Task: estimate the r²SCAN result for NaBiMoO$_4$(SO$_4$) (#82).
Answer: nearest neighbours (S–O) 1.49 Å, nearest neighbours (Mo–O) 1.77 Å, nearest neighbours (Bi–O) 2.39 Å and nearest neighbours (Na–O) 2.45 Å

Q: What does r2SCAN+U give for Li4Fe3GaO8 (R-3m)?
A: The nearest neighbours (Ga–O) is 2.01 Å, the nearest neighbours (Fe–O) is 2.03 Å and the nearest neighbours (Li–O) is 2.14 Å.

Q: What does r2SCAN+rVV10 give for ordered Ga$_{0.5}$Al$_{0.5}$Br$_2$ (#52)?
A: The nearest neighbours (Al–Br) is 2.31 Å and the nearest neighbours (Ga–Br) is 3.11 Å.

Task: estimate the r²SCAN result for Au$_7$Sn$_3$ (#12).
Answer: nearest neighbours (Au–Au) 2.78 Å and nearest neighbours (Au–Sn) 2.78 Å

Task: estimate the r2SCAN+rVV10 result for RhVSe$_4$ (#31).
Answer: nearest neighbours (V–Se) 2.32 Å and nearest neighbours (Rh–Se) 2.46 Å

Task: estimate the r²SCAN result for Ba6Ga2Bi (Immm).
Answer: nearest neighbours (Ga–Ga) 2.60 Å, nearest neighbours (Ba–Ga) 3.33 Å and nearest neighbours (Ba–Bi) 3.61 Å

Task: estimate the r²SCAN result for MoMnRh$_{14}$ (#123).
Answer: nearest neighbours (Mo–Rh) 2.68 Å, nearest neighbours (Rh–Rh) 2.68 Å and nearest neighbours (Mn–Rh) 2.69 Å

Task: estimate the r²SCAN result for filled skutterudite CaRu$_4$As$_{12}$.
Answer: nearest neighbours (Ru–As) 2.46 Å and nearest neighbours (Ca–As) 3.25 Å

Q: What does r²SCAN give for Sr4CdZn (P4/mmm)?
A: The nearest neighbours (Sr–Zn) is 3.39 Å and the nearest neighbours (Sr–Cd) is 3.47 Å.

Task: estimate the r²SCAN result for La$_3$Ir$_2$B$_2$N$_3$ (#139).
Answer: nearest neighbours (B–N) 1.49 Å, nearest neighbours (Ir–B) 2.22 Å and nearest neighbours (La–N) 2.51 Å

Task: estimate the r²SCAN result for Y$_3$Pd$_4$Si$_4$ (#71).
Answer: nearest neighbours (Si–Si) 2.52 Å, nearest neighbours (Pd–Si) 2.53 Å and nearest neighbours (Y–Si) 2.96 Å

Q: What does r2SCAN+rVV10 give for Ba$_8$Pd$_2$Cu (#12)?
A: The nearest neighbours (Pd–Pd) is 2.83 Å, the nearest neighbours (Ba–Cu) is 3.08 Å and the nearest neighbours (Ba–Pd) is 3.10 Å.

Task: estimate the r2SCAN+rVV10 result for LiTl3O2 (C2/m).
Answer: nearest neighbours (Li–O) 1.96 Å and nearest neighbours (Tl–O) 2.45 Å

Task: estimate the r²SCAN result for Ti$_2$Ni$_5$Rh (#55).
Answer: nearest neighbours (Ni–Ni) 2.51 Å, nearest neighbours (Ti–Ni) 2.51 Å and nearest neighbours (Ti–Rh) 2.55 Å

Q: What does r²SCAN give for Er$_2$Ni$_2$In (#65)?
A: The nearest neighbours (Ni–Ni) is 2.40 Å, the nearest neighbours (Er–Ni) is 2.77 Å and the nearest neighbours (Ni–In) is 2.81 Å.

Q: What does r²SCAN give for YMgPtAu (F-43m)?
A: The nearest neighbours (Mg–Pt) is 2.94 Å, the nearest neighbours (Y–Au) is 2.94 Å and the nearest neighbours (Y–Pt) is 2.94 Å.